First-principles data

formula  space group  functional  result
BaNiSb2  Fmm2  r2SCAN+rVV10  Ni quadrupolar coupling magnitude 0.761 MHz; highest nuclear quadrupole resonance frequency of nickel 0.399 MHz
ordered Rb$_{1.5}$Na$_{0.5}$CoBr$_4$  P$\bar{3}$m1, trigonal  r2SCAN+U+rVV10  Co quadrupolar coupling magnitude 8.09 MHz; highest nuclear quadrupole resonance frequency of cobalt 1.73 MHz
CoNiAl$_2$  P4/mmm, tetragonal  r²SCAN  Ni quadrupolar coupling magnitude 2.41 MHz; highest nuclear quadrupole resonance frequency of nickel 1.20 MHz; V$_{zz}$(Al) 0.10 ×10²¹ V/m²; η$_Q$(Al) 0.00; Al quadrupolar coupling magnitude 0.348 MHz; highest nuclear quadrupole resonance frequency of aluminum 0.104 MHz
Sr2ThF8  I4/mmm  r²SCAN  Th quadrupolar coupling magnitude 1358 MHz; highest nuclear quadrupole resonance frequency of thorium 407 MHz; V$_{zz}$(F) 2.25 ×10²¹ V/m²; η$_Q$(F) 0.99
YRh$_3$B$_2$  P6/mmm, hexagonal  r²SCAN  B quadrupolar coupling magnitude 0.407 MHz; highest nuclear quadrupole resonance frequency of boron 0.204 MHz
Pt$_{14}$CuGe  Cmmm, orthorhombic  r²SCAN  Ge quadrupolar coupling magnitude 25.2 MHz; highest nuclear quadrupole resonance frequency of germanium 3.98 MHz
CaAlAtO$_6$  P$\bar{3}$1c, trigonal  r²SCAN  Al quadrupolar coupling magnitude 1.09 MHz; highest nuclear quadrupole resonance frequency of aluminum 0.328 MHz; V$_{zz}$(At) 5.00 ×10²¹ V/m²; η$_Q$(At) 0.00; V$_{zz}$(O) 13.8 ×10²¹ V/m²; η$_Q$(O) 0.31
Ba$_4$SrInGa$_5$  P$\bar{6}$m2, hexagonal  r²SCAN  In quadrupolar coupling magnitude 51.1 MHz; highest nuclear quadrupole resonance frequency of indium 8.52 MHz
BaLa2BeO5  P21/c  r²SCAN  Be quadrupolar coupling magnitude 0.212 MHz; highest nuclear quadrupole resonance frequency of beryllium 0.119 MHz
La$_2$MgRh$_3$As$_4$  P$\bar{4}$m2, tetragonal  r²SCAN  Mg quadrupolar coupling magnitude 0.276 MHz; highest nuclear quadrupole resonance frequency of magnesium 0.083 MHz
CsMnS$_2$  C2/m, monoclinic  r2SCAN+rVV10  Mn quadrupolar coupling magnitude 5.74 MHz; highest nuclear quadrupole resonance frequency of manganese 1.65 MHz
Na$_3$Sc$_3$PuS$_8$  R$\bar{3}$m, rhombohedral  r²SCAN  Sc quadrupolar coupling magnitude 3.81 MHz; highest nuclear quadrupole resonance frequency of scandium 0.816 MHz
Ba$_7$Sc(BO$_3$)$_6$  R$\bar{3}$, rhombohedral  r²SCAN  B quadrupolar coupling magnitude 2.57 MHz; highest nuclear quadrupole resonance frequency of boron 1.29 MHz
ZrCoNi$_2$  P4/mmm, tetragonal  r²SCAN  Co quadrupolar coupling magnitude 9.89 MHz; highest nuclear quadrupole resonance frequency of cobalt 2.12 MHz; V$_{zz}$(Ni) -1.67 ×10²¹ V/m²; η$_Q$(Ni) 0.68; Ni quadrupolar coupling magnitude 6.54 MHz; highest nuclear quadrupole resonance frequency of nickel 3.51 MHz
BaCo$_2$Sn$_2$O$_7$  C2/m, monoclinic  r2SCAN+U  Co quadrupolar coupling magnitude 100 MHz; highest nuclear quadrupole resonance frequency of cobalt 21.4 MHz; V$_{zz}$(Sn) -4.93 ×10²¹ V/m²; η$_Q$(Sn) 0.02
V6Mo  R-3  r²SCAN  Mo quadrupolar coupling magnitude 0.201 MHz; highest nuclear quadrupole resonance frequency of molybdenum 0.060 MHz